Ga5CuZr (space group P4/mmm, tetragonal) by r²SCAN => imaginary dielectric function ε_2 (interband only) at 3 eV 19, imaginary dielectric function ε_2 (interband only) at 5 eV 9.1
Co2MnV (space group P4/mmm, tetragonal) by r²SCAN => atomic volume 11.9 Å3/atom
Pb2BrCl3 (space group P3m1, trigonal) by r²SCAN shifted to the HSE06 gap with spin–orbit coupling => photon energy hν at the 1 per micron onset of direct absorption 3.27 eV, computed absorption onset energy minus bandgap 0.22 eV, photon energy hν at the 10 per micron onset of direct absorption 3.91 eV, coefficient of direct absorption for 589 nm light 0.00 per μm, photovoltaic efficiency limit of a 0.5 μm film from direct optical transitions 2.2 %
Au5Y3 (space group P-62m, hexagonal) by r²SCAN => reflectivity at 450 nm 51 %, reflectivity at 550 nm 44 %, reflectivity at 633 nm 50 %, reflectivity at 650 nm 54 %
C20H14F2O3 (space group P-1) by r²SCAN+rVV10 shifted to the HSE06 gap => zero-frequency electronic refractive index 1.79, ε_∞ 3.19, refractive index at 589 nm 1.84, long-wavelength refractive-index anisotropy 0.278, 589 nm birefringence 0.325, constringence 18
SrLiCsI4 (space group P21/m, monoclinic) by r²SCAN+rVV10 => avg. Bader vol. (Cs) 41.4 Å³, avg. Bader vol. (Li) 3.8 Å³, avg. Bader vol. (Sr) 21.3 Å³, avg. Bader vol. (I) 55.1 Å³
Ag5Sc4La (space group P4/mmm, tetragonal) by r²SCAN => electronic DOS at the Fermi energy 0.71 per eV per atom
AlAgCsF6 (space group Pnma, orthorhombic) by r²SCAN shifted to the HSE06 gap => real part of the refractive index for E ∥ a at 589 nm 1.91, refractive index n_b at 589 nm 1.54, index of refraction for c-polarized light (589 nm) 1.55
VPbRbO5 (space group C2/c, monoclinic) by r²SCAN with spin–orbit coupling => spin splitting ΔE_VB 0.00 meV, linear-in-k valence-band spin-splitting parameter 0.00 eV Å, spin splitting Δ_CB 0.00 meV, spin-splitting strength α in the conduction band 0.00 eV Å
CrMnGeO6 (space group P42nm, tetragonal) by HSE => maximum magnitude of the atomic-sphere moment μ(Mn) 2.61 μ_B, maximum magnitude of the atomic-sphere moment μ(Cr) 1.71 μ_B
Zn4P6N12S (space group I-43m, cubic) by r²SCAN => ratio of bulk modulus to shear modulus 1.89, longitudinal elastic wave velocity (v_l) 8.46 km s⁻¹, sound velocity v_T (shear mode) 4.71 km s⁻¹, average acoustic velocity 5.25 km s⁻¹, Debye temperature 685 K, κ_min 1.9 W/m·K
RbTlPuSe3 (space group P21/m) by r²SCAN+rVV10 => effective hole mass 4° away from the [101] direction 2.7 mₑ, m*_h,b 3.7 mₑ, effective hole mass 16° away from the [10−1] direction 20 mₑ
sodium metathioborate (space group R-3c, rhombohedral) by HSE => computed energy gap 3.49 eV
CoYbCsS3 (space group Cmcm, orthorhombic) by r²SCAN+rVV10 => Cs 5p orbital occupancy per atom 6.0, Cs 5p-band center vs. E_F (occupied states) -8.17 eV, Yb 5d orbital occupancy per atom 2.1, Yb 4f orbital occupancy per atom 13.3, Yb 4f-band center vs. E_F (occupied states) -1.53 eV, Co 3d orbital occupancy per atom 7.4
YNiAl (space group P-62m) by r²SCAN => rigidity modulus 37.7 GPa, Young modulus 100 GPa, Poisson's ratio σ 0.33, ρ_calc 5.35 g cm⁻³, B 98.4 GPa, universal anisotropy index A^U 1.2
silica (space group P213, cubic) by r²SCAN => avg. Bader vol. (Si) 2.7 Å³, avg. Bader vol. (O) 19.0 Å³
Pd2Ti2Hf (space group I4/mmm, tetragonal) by r²SCAN => atomic volume 16.7 Å3/atom
FeMoO4F (space group P4/nmm) by r²SCAN+U => minimum molybdenum–oxygen bond distance d_min 1.76 Å, minimum iron–fluorine bond distance d_min 1.97 Å
Ba2Pt4BiSb3 (space group P-4m2) by r²SCAN+rVV10 => absorption cross section per unit volume of a small sphere in water from 400 to 700 nm 23 μm²/μm³, absorption cross section per unit volume of a small sphere in water from 700 to 1350 nm 7.3 μm²/μm³
OsGdRa2O6 (space group Fm-3m, cubic) by r²SCAN => T_CW -118 K
Sn12Pd4La (space group Im-3, cubic) by r²SCAN => second-order elastic constant C11 118 GPa, second-order elastic constant C12 60.6 GPa, second-order elastic constant C44 12.4 GPa
Y2LaRb3S6 (space group C2/m, monoclinic) by r²SCAN+rVV10 shifted to the HSE06 gap => index of refraction at 589 nm for light polarized perpendicular to the ab-plane 2.15, refractive index n_b at 589 nm 2.26, real part of the refractive index for E ∥ a at 589 nm 2.26
NpAcSr2N4 (space group P2/m, monoclinic) by r²SCAN => atomic volume 18.1 Å3/atom
VMgN2 (space group P2/c, monoclinic) by r²SCAN => second-order elastic constant C11 433 GPa, second-order elastic constant C12 88.5 GPa, second-order elastic constant C13 97.8 GPa, second-order elastic constant C22 393 GPa, second-order elastic constant C23 63.3 GPa, second-order elastic constant C33 422 GPa